Computed values

Q: What does r2SCAN + harmonic transition-state theory give for an O vacancy near the interface of amorphous SiO2 on amorphous InGaZnO4 (2.2 Å into the amorphous InGaZnO4 from interface 1, total charge +2, reaction: H in the O vacancy + H on a nearby anion → the vacancy + H2) (remark: one path at one site in one model; only H's modes are counted; no tunnelling; not checked against measurements)?
A: The hydrogen-to-deuterium isotope effect on the forward reaction rate at 125 °C is 3.4, the hydrogen-to-deuterium isotope effect on the forward reaction rate at 400 °C is 2.3, the KIE (k$_{H}$/k$_{D}$) of the reverse reaction at 125 °C is 1.9 and the KIE (k$_{H}$/k$_{D}$) of the reverse reaction at 400 °C is 1.9.

Q: What does r2SCAN + harmonic transition-state theory give for an O vacancy near the interface of nitrided SiO2 on Si(001) (1.2 Å into the amorphous SiO2 from interface 1, total charge 0, reaction: Si-Si + H2 → Si-H + H-Si) (remark: one path at one site in one model; only H's modes are counted; no tunnelling; not checked against measurements)?
A: The hydrogen-to-deuterium isotope effect on the forward reaction rate at 125 °C is 1.6, the hydrogen-to-deuterium isotope effect on the forward reaction rate at 400 °C is 1.8, the KIE (k$_{H}$/k$_{D}$) of the reverse reaction at 125 °C is 2.5 and the KIE (k$_{H}$/k$_{D}$) of the reverse reaction at 400 °C is 1.9.

Q: What does r2SCAN + harmonic transition-state theory give for a •Si≡C_3 centre near the polar-face 4H-SiC/SiO$_{2}$ interface (0.8 Å into the 4H-SiC from interface 1, the Si face, (0001), of 4H-SiC against SiO2, total charge 0, reaction: Si-H → H in one of that atom's back bonds) (remark: one path at one site in one model; only H's modes are counted; no tunnelling; the same calculation in HSE06 missed its lab check)?
A: The hydrogen-to-deuterium isotope effect on the forward reaction rate at 125 °C is 2.0, the hydrogen-to-deuterium isotope effect on the forward reaction rate at 400 °C is 1.6, the KIE (k$_{H}$/k$_{D}$) of the reverse reaction at 125 °C is 2.2 and the KIE (k$_{H}$/k$_{D}$) of the reverse reaction at 400 °C is 1.7.

Q: What does r2SCAN + harmonic transition-state theory give for an O vacancy near the SiO$_{2}$/Si$_{0.75}$Ge$_{0.25}$(001) interface, Si$_{0.75}$Ge$_{0.25}$ coherently strained to Si (0.1 Å into the amorphous SiO2 from interface 1, total charge 0, reaction: Si-Si + H2 → Si-H + H-Si) (remark: one path at one site in one model; only H's modes are counted; no tunnelling; not checked against measurements)?
A: The hydrogen-to-deuterium isotope effect on the forward reaction rate at 125 °C is 2.2, the hydrogen-to-deuterium isotope effect on the forward reaction rate at 400 °C is 2.1, the KIE (k$_{H}$/k$_{D}$) of the reverse reaction at 125 °C is 2.5 and the KIE (k$_{H}$/k$_{D}$) of the reverse reaction at 400 °C is 1.9.

Q: What does r2SCAN + harmonic transition-state theory give for a regular Si-O bond near the interface of SiO2 on the polar faces of GaN (1.3 Å into the amorphous SiO2 from interface 1, the Ga face, (0001), of GaN against SiO2, total charge 0, reaction: Si-O + HF → Si-F + H-O) (remark: one path at one site in one model; only H's modes are counted, with one too many at the saddle; no tunnelling; not checked against measurements)?
A: The hydrogen-to-deuterium isotope effect on the forward reaction rate at 125 °C is 1.3, the hydrogen-to-deuterium isotope effect on the forward reaction rate at 400 °C is 1.1, the KIE (k$_{H}$/k$_{D}$) of the reverse reaction at 125 °C is 2.2 and the KIE (k$_{H}$/k$_{D}$) of the reverse reaction at 400 °C is 1.6.

Task: estimate the r2SCAN + harmonic transition-state theory result for a threefold-coordinated N with a dangling bond (bonded to two Si and one Ga) near Si$_{3}$N$_{4}$/GaN interfaces on polar GaN faces (1.1 Å into the amorphous Si3N4 from interface 1, the Ga face, (0001), of GaN against Si3N4, total charge 0, reaction: N• + H2 → N-H + H) (remark: one path at one site in one model; the released atom ends up bonded, not free; only H's modes are counted; no tunnelling; not checked against measurements).
Answer: hydrogen-to-deuterium isotope effect on the forward reaction rate at 125 °C 1.3 and hydrogen-to-deuterium isotope effect on the forward reaction rate at 400 °C 1.3